DFT results

YCuCoP2 (I-4m2, tetragonal) by PBE => formation energy per atom -0.82 eV atom⁻¹
PbSn4Se5(110) (I4/mmm, tetragonal), film thickness 12.0 Å by HSE03 => computed minimum direct band gap 0.914 eV
GaAlO3 (R32, rhombohedral), neutral Ga-site vacancy (V_Ga), supercell size: 40 atoms by r2SCAN => total magnetic moment per cell 3 Bohr magnetons, maximum local spin moment 0.467 Bohr magnetons
dhcp gold(0001), film thickness 12.0 Å by PBEsol => average nearest-neighbor distance ⟨d_NN⟩ 2.866 Å, film thickness measured between the outermost atomic centers 9.565 Å, minimum nearest-neighbour distance 2.866 Å